Calculated properties

We ran PBEsol on HSE06 bands + SOC on AlBAs2 in P-4m2 (remark: doubtful) and found that its out-of-plane (c-axis) hole mobility at 300 K is 759.7 cm²/Vs.